DFT results

Compound & Symmetry & Case & Theory & Remark & Result \\
\hline
CH$_{3}$CH$_{2}$OH(ads) → CH$_{3}$CHOH(ads) + H(ads) on Ru(0001) with 1.3 nm⁻² of preadsorbed 1,5-cyclooctadiene & - & 1.59 nm² cell, cod: 1,5-cyclooctadiene & harmonic transition-state theory on r²SCAN+rVV10//rev-vdW-DF2 & the same calculation in rev-vdW-DF2 missed its lab check on clean surfaces' barriers; any barrier to entering the layer is left out & decadic logarithm of the reactive sticking coefficient at 300 °C in the absence of blocking by the layer -2.9 \\
β-Si3N4 & P63/m & Mg on Si's site next to Ti on Si's site, net spin 1 μB at charge -1 and 0 μB at charge -2 & DD-r²SCAN & such values missed their lab check & vertical transition energy for radiative electron capture, initial charge state -1 4.03 eV; vertical photoionisation energy for electron release from charge state -2 5.92 eV; vertical photoluminescence energy for hole capture at charge -2 1.03 eV; vertical excitation energy from the VBM to the defect level, initial charge state -1 2.92 eV \\
Si(100) (2×1) surface with two H per dimer, one on each dimer atom & - & reaction Si-H* + VCl4 → Si-VCl3* + HCl (ligand exchange on a hydrogen-ended surface), A = 1.18 nm² per surface cell & transition-state theory on r²SCAN+rVV10 & not checked against measurements & lg(k/s⁻¹), adsorbed state → TS, at 300 °C 1.9; lg(k/s⁻¹), adsorbed state → TS, at 400 °C 3.4 \\
cubic Al (aluminum) & Fm$\bar{3}$m & substitutional-interstitial Mn-O pair (Mn on the Al site), supercell, N$_{sites}$ = 108 & RPBE on rescaled r²SCAN geometries & not checked against measurements; may not be converged with the k-mesh; only an order of magnitude, with no vibrational entropy & log₁₀ K$_{eq}$ for the pairing reaction X + Y ⇌ XY at 100 °C (dilute limit, concentrations normalized per host atom) 1.4; log₁₀ K$_{eq}$ for the pairing reaction X + Y ⇌ XY at 400 °C (dilute limit, concentrations normalized per host atom) 1.3 \\
c-indium(III) oxide & - & vanadium substituting for indium, charge 0, spin 1, on the In site with 6 O at a mean 2.19 Å, about C2 symmetry, nucleus: In with 6 O at 2.14 to 2.23 Å, 3.33 Å from the atom with the most spin, mean of 2 alike & r²SCAN on HSE06 geometries & the sign means little, as η is near 1 & indium-115 quadrupole coupling constant eQV_zz/h 92.0 MHz \\
4H-SiC(000-1), with one F on each top C atom & - & etch step (*Si)3CF + HF(g) → (*Si)2CHF + *SiF (HF breaking the C-Si back bond), 0.98 nm² cell & r²SCAN+rVV10 & on the hexagonally stacked one of this polytype's two terraces & ΔE$_{ZPE}$ of adsorption into the pre-reaction state 0.02 eV \\
diamond (carbon) & - & substitutional tungsten, total magnetization (μB): 0 for q = +2, 1 for q = +1 & HISS & such barriers missed their lab check, and real ones can be far lower & classical thermal barrier for hole capture from the 1D configuration-coordinate model, starting charge state +1 0.28 eV; Marcus hole-capture barrier, q = +1 0.03 eV \\
pre-reactive complex for gas-phase ligand exchange between WH$_{3}$Cl$_{3}$ and BH$_{3}$ to form WH$_{4}$Cl$_{2}$ and BH$_{2}$Cl & - & calculated as a singlet & ωB97X-D3(BJ) & - & distance between the B and Cl atoms that become bonded in the reaction 3.39 Å; Mayer bond order (MBO) of the B–Cl bond created during the reaction 0.00 \\